First-principles data

As₂SSe₂ [R3̄m, No. 166] was studied in PET-OMat-S+D3(BJ) (machine-learned potential), where its lowest optical phonon at the zone centre (negative if imaginary) equals 60.05 cm⁻¹. Within rigid-ion Morse (force field), SnCr₂MnO₆ [R3, No. 146] is found to have a lowest optical phonon at the zone centre (negative if imaginary) of 178.5 cm⁻¹. Within HSE06, TaNbZn6 [P4/mmm] is found to have a lowest optical phonon at the zone centre (negative if imaginary) of 118.8 cm⁻¹. Within PET-OMat-S (machine-learned potential), Al₄In₂N₃Sb₃ [P3m1, No. 156] is found to have a lowest optical phonon at the zone centre (negative if imaginary) of -26.98 cm⁻¹. ZnTaNi2 [P4/mmm] was studied in HSEsol, where its lowest optical phonon at the zone centre (negative if imaginary) equals 128.1 cm⁻¹. Within PET-OMAD-S+D3(BJ) (machine-learned potential), Ca₅Se₄Te [I4/m, No. 87] is found to have a lowest optical phonon at the zone centre (negative if imaginary) of 70.33 cm⁻¹. Within PBEsol, HfZrFe4 [P-3m1] is found to have a lowest optical phonon at the zone centre (negative if imaginary) of 83.08 cm⁻¹. Within PET-MAD-S 1.6 (machine-learned potential), W₅Ti₄Ta [P4/mmm, No. 123] is found to have a lowest optical phonon at the zone centre (negative if imaginary) of 38.08 cm⁻¹. Within rev-vdW-DF2, a sheet of AlSe is found to have a lowest optical phonon at the zone centre (negative if imaginary) of 60.41 cm⁻¹. BiNaRb₂ [P6₃/mmc, No. 194] was studied in LDA, where its lowest optical phonon at the zone centre (negative if imaginary) equals 28.96 cm⁻¹. Within PET-OMat-S (machine-learned potential), Al₃W [I4/mmm, No. 139] is found to have a lowest optical phonon at the zone centre (negative if imaginary) of 180.0 cm⁻¹. CsTlCu2Cl4 [I222] was studied in PET-MAD-S 1.6+D3(BJ) (machine-learned potential), where its lowest optical phonon at the zone centre (negative if imaginary) equals 23.08 cm⁻¹. Within MACE-MPA-0 (machine-learned potential), Ir₄ScMg [F4̄3m, No. 216] is found to have a lowest optical phonon at the zone centre (negative if imaginary) of 22.85 cm⁻¹. GdC2 [C2/m] was studied in r2SCAN, where its lowest optical phonon at the zone centre (negative if imaginary) equals 104.8 cm⁻¹. Within MACE-MPA-0 (machine-learned potential), Ge₆STe₅ [C2/m, No. 12] is found to have a lowest optical phonon at the zone centre (negative if imaginary) of -97.09 cm⁻¹. Within PET-OMat-S (machine-learned potential), Ni₇PdPt₄ [P1̄, No. 2] is found to have a lowest optical phonon at the zone centre (negative if imaginary) of 84.79 cm⁻¹. Sn₂In₃Ni₆Pd [P3̄m1, No. 164] was studied in SevenNet-l3i5 (machine-learned potential), where its lowest optical phonon at the zone centre (negative if imaginary) equals 33.83 cm⁻¹. NaIn2Br3 [Immm] was studied in GAM, where its lowest optical phonon at the zone centre (negative if imaginary) equals 26.66 cm⁻¹, its mean electronic relative permittivity equals 4.374 and its long-wavelength refractive index (mean over directions) equals 2.091. Cd₄PbS₅ [Imm2, No. 44] was studied in PET-MAD-S 1.6 (machine-learned potential), where its lowest optical phonon at the zone centre (negative if imaginary) equals 23.55 cm⁻¹. Within PET-OMat-S (machine-learned potential), Zn₄FeLu [F4̄3m, No. 216] is found to have a lowest optical phonon at the zone centre (negative if imaginary) of 90.17 cm⁻¹. Sn₂InPd₃ [P6̄m2, No. 187] was studied in PET-OMat-S (machine-learned potential), where its lowest optical phonon at the zone centre (negative if imaginary) equals 41.81 cm⁻¹. Within PET-OMat-S (machine-learned potential), ZnCu2Al2S6 [P1] is found to have a lowest optical phonon at the zone centre (negative if imaginary) of 67.92 cm⁻¹. Ti4VSn3 [I4/mmm] was studied in PBEsol, where its lowest optical phonon at the zone centre (negative if imaginary) equals 96.95 cm⁻¹. Within HSE06+D3(BJ), H₅PCl₂ [Imm2, No. 44] is found to have a lowest optical phonon at the zone centre (negative if imaginary) of 26.73 cm⁻¹. Within MACE-MPA-0 (machine-learned potential), Al₂Cu₂AgRh₃ [Pmmm, No. 47] is found to have a lowest optical phonon at the zone centre (negative if imaginary) of 84.06 cm⁻¹. Ga2AlNP2 [P3m1] was studied in SevenNet-0 (machine-learned potential), where its lowest optical phonon at the zone centre (negative if imaginary) equals 44.49 cm⁻¹. C₁₀H₁₈Br₂N₄S₂Sn [P1̄, No. 2] (at 2 GPa) was studied in PET-OMat-S+D3(BJ) (machine-learned potential), where its lowest optical phonon at the zone centre (negative if imaginary) equals 53.56 cm⁻¹. C₄H₂₁NO₆ [P2₁/m, No. 11] (at 1 GPa) was studied in r²SCAN+D3(BJ), where its lowest optical phonon at the zone centre (negative if imaginary) equals 44.66 cm⁻¹. Re₂U [Fd3̄m, No. 227] was studied in PET-OMat-S (machine-learned potential), where its lowest optical phonon at the zone centre (negative if imaginary) equals 25.83 cm⁻¹. TiCo₄Rh₃ [Pmm2, No. 25] was studied in SevenNet-0 (machine-learned potential), where its lowest optical phonon at the zone centre (negative if imaginary) equals 35.94 cm⁻¹. Au₂Yb [P6/mmm, No. 191] was studied in PBEsol, where its lowest optical phonon at the zone centre (negative if imaginary) equals 43.01 cm⁻¹. C₂₀H₁₄N₂S₆ [P2₁/c, No. 14] (at 3 GPa) was studied in rVV10 (remark: doubtful: the cell isn't fully relaxed), where its lowest optical phonon at the zone centre (negative if imaginary) equals 42.28 cm⁻¹.